DFT results

We ran HSE06 hybrid DFT on a Sb$_\text{Ge}$ center in CuAlGeS$_4$ (I-4) and found that its charge-state transition level (+/0) referenced to the VBM is 1.44 eV, its charge-state transition level (+/0) under the CBM is 1.53 eV, its charge-state transition level (0/−) referenced to the VBM is 1.72 eV and its charge-state transition level (0/−) under the CBM is 1.25 eV.
When the Ca$_\text{Ga}$–V$_\text{O}$ center in monoclinic Ga$_2$O$_3$ is calculated with HSE06 hybrid DFT, the charge-state transition level (3+/2+) referenced to the VBM is 0.29 eV, the charge-state transition level (3+/2+) under the CBM is 3.89 eV, the charge-state transition level (2+/+) referenced to the VBM is 0.36 eV, the charge-state transition level (2+/+) under the CBM is 3.82 eV, the charge-state transition level (+/−) referenced to the VBM is 3.02 eV and the charge-state transition level (+/−) under the CBM is 1.16 eV.
When antisite vanadium on the zinc sublattice in BiZn$_2$VO$_6$ (P-1) (site 2i at 0.28 0.39 0.67) is calculated with r2SCAN with HSE06 band edges, the charge-state transition level (3+/2+) referenced to the VBM is 1.78 eV, the charge-state transition level (3+/2+) under the CBM is 2.27 eV, the charge-state transition level (2+/+) referenced to the VBM is 2.31 eV, the charge-state transition level (2+/+) under the CBM is 1.73 eV, the charge-state transition level (+/0) referenced to the VBM is 3.09 eV and the charge-state transition level (+/0) under the CBM is 0.95 eV.
We ran HSE06 hybrid DFT on an O$_\text{F}$ center in CaCuSF (P4/nmm) and found that its charge-state transition level (0/−) referenced to the VBM is 0.11 eV and its charge-state transition level (0/−) under the CBM is 2.79 eV.
When a H$_\text{i}$ center in ordered CdTe$_{0.75}$S$_{0.25}$ (Pmn2$_1$) is calculated with DD-RSH-CAM, the charge-state transition level (+/−) referenced to the VBM is 1.67 eV and the charge-state transition level (+/−) under the CBM is 0.39 eV.
When a S$_\text{Ga}$ center in Ga$_2$SiS (I-42d) is calculated with r2SCAN with HSE06 band edges (remark: further charges may be stable), the charge-state transition level (0/−) referenced to the VBM is 0.57 eV and the charge-state transition level (0/−) under the CBM is 1.55 eV.
When an O$_\text{P}$ center in Sr$_2$CaP$_2$ (Ibam) is calculated with HSE06 hybrid DFT, the charge-state transition level (+/0) referenced to the VBM is 1.15 eV, the charge-state transition level (+/0) under the CBM is 0.81 eV, the charge-state transition level (0/−) referenced to the VBM is 1.74 eV and the charge-state transition level (0/−) under the CBM is 0.22 eV.
We ran HSE06 hybrid DFT on a Cr$_\text{Ta}$ center in orthorhombic BiTaO$_4$ and found that its charge-state transition level (+/0) referenced to the VBM is 0.91 eV, its charge-state transition level (+/0) under the CBM is 3.54 eV, its charge-state transition level (0/−) referenced to the VBM is 1.41 eV, its charge-state transition level (0/−) under the CBM is 3.04 eV, its charge-state transition level (−/2−) referenced to the VBM is 1.77 eV and its charge-state transition level (−/2−) under the CBM is 2.68 eV.
We ran r2SCAN with HSE06 band edges on a Ga$_\text{i}$ center in hexagonal Ga$_2$S$_3$ and found that its charge-state transition level (3+/+) referenced to the VBM is 1.59 eV, its charge-state transition level (3+/+) under the CBM is 1.34 eV, its charge-state transition level (+/0) referenced to the VBM is 1.95 eV, its charge-state transition level (+/0) under the CBM is 0.98 eV, its charge-state transition level (0/−) referenced to the VBM is 2.61 eV and its charge-state transition level (0/−) under the CBM is 0.31 eV.
When a Vac$_\text{Ag}$ center in AgVO$_3$·H$_2$O (Pnma) is calculated with r2SCAN+rVV10 with HSE06 band edges (remark: further charges may be stable), the charge-state transition level (0/−) referenced to the VBM is 0.99 eV and the charge-state transition level (0/−) under the CBM is 2.34 eV.
We ran r2SCAN with HSE06 band edges on a N$_\text{Se}$ center in AgGa$_3$As$_2$Se$_2$ (P-4m2) and found that its charge-state transition level (0/−) referenced to the VBM is 0.17 eV and its charge-state transition level (0/−) under the CBM is 0.77 eV.
We ran r2SCAN+rVV10 with HSE06 band edges on a V$_\text{S}$ center in BaS$_2$ (C2/c) and found that its charge-state transition level (0/4−) referenced to the VBM is 1.94 eV and its charge-state transition level (0/4−) under the CBM is 0.77 eV.
We ran HSE06 hybrid DFT on a Tb$_\text{Bi}$ center in orthorhombic BiSbSe$_3$ (Pnma) (remark: 4f levels left out) and found that its charge-state transition level (2+/0) referenced to the VBM is 0.53 eV and its charge-state transition level (2+/0) under the CBM is 0.81 eV.
We ran r2SCAN with HSE06 band edges on a V$_\text{Zn}$ center in Zn$_2$BeO$_3$ (Imm2) and found that its charge-state transition level (−/2−) referenced to the VBM is 1.76 eV and its charge-state transition level (−/2−) under the CBM is 1.81 eV.
We ran r2SCAN+rVV10 with HSE06 band edges on a H$_\text{i}$ center in Ba$_4$TiSb$_4$ (P4$_2$/nmc) and found that its charge-state transition level (+/0) referenced to the VBM is 0.69 eV, its charge-state transition level (+/0) under the CBM is 0.40 eV, its charge-state transition level (0/−) referenced to the VBM is 0.74 eV and its charge-state transition level (0/−) under the CBM is 0.34 eV.
When interstitial H in gamma-BiB3O6 (P21/c) is calculated with DD-RSH-CAM, the charge-state transition level (+/−) referenced to the VBM is 4.69 eV and the charge-state transition level (+/−) under the CBM is 1.37 eV.
We ran r2SCAN with HSE06 band edges on an O$_\text{P}$ center in ordered GaSb$_{0.5}$P$_{0.5}$ (I-42d) and found that its charge-state transition level (+/−) referenced to the VBM is 0.63 eV and its charge-state transition level (+/−) under the CBM is 0.97 eV.
When a Cl$_\text{O}$ center in Ca$_3$Al$_2$O$_6$ (I4/mmm) (site 4e at 0 0 0.3) is calculated with HSE06 hybrid DFT, the charge-state transition level (+/0) referenced to the VBM is 3.12 eV, the charge-state transition level (+/0) under the CBM is 1.09 eV, the charge-state transition level (0/−) referenced to the VBM is 3.52 eV and the charge-state transition level (0/−) under the CBM is 0.69 eV.
When Si on As's site in Sr3As4 (Fdd2) (site 16b at 0.09 0.5 0.0) is calculated with r2SCAN+rVV10 with HSE06 band edges, the charge-state transition level (+/0) referenced to the VBM is 0.21 eV, the charge-state transition level (+/0) under the CBM is 0.93 eV, the charge-state transition level (0/−) referenced to the VBM is 0.62 eV and the charge-state transition level (0/−) under the CBM is 0.52 eV.
When an Al$_\text{Ge}$ center in cubic spinel Ge$_3$N$_4$ (site 16d at 0.5 0.5 0.5) is calculated with r2SCAN with HSE06 band edges (remark: further charges may be stable), the charge-state transition level (0/−) referenced to the VBM is 0.39 eV and the charge-state transition level (0/−) under the CBM is 3.05 eV.
When La on Ti's site in cubic SrTiO3 (Pm-3m) is calculated with HSE06 hybrid DFT (remark: The perfect crystal gains by a distortion that a defect or a carrier set off in another calculation, so it is probably unstable at 0 K, and these numbers are for the undistorted form), the charge-state transition level (+/−) referenced to the VBM is 0.98 eV and the charge-state transition level (+/−) under the CBM is 2.35 eV.
We ran r2SCAN meta-GGA on a vacancy of In next to a vacancy of O in InGaZnO4 (P2/m) (an ordered alloy) and found that its charge-state transition level (0/−) referenced to the VBM is 0.30 eV.
When an Ag$_\text{Ga}$ center in AgGaSiS$_4$ (I-4) is calculated with HSE06 hybrid DFT, the charge-state transition level (+/0) referenced to the VBM is 0.21 eV, the charge-state transition level (+/0) under the CBM is 3.34 eV, the charge-state transition level (0/−) referenced to the VBM is 0.80 eV, the charge-state transition level (0/−) under the CBM is 2.76 eV, the charge-state transition level (−/2−) referenced to the VBM is 1.46 eV and the charge-state transition level (−/2−) under the CBM is 2.10 eV.
We ran HSE06 hybrid DFT on a Cl$_\text{O}$ center in ordered Mg$_{0.75}$Zn$_{0.25}$O (P4/mmm) (site 1d at 0.5 0.5 0.5) and found that its charge-state transition level (+/0) referenced to the VBM is 4.49 eV and its charge-state transition level (+/0) under the CBM is 0.03 eV.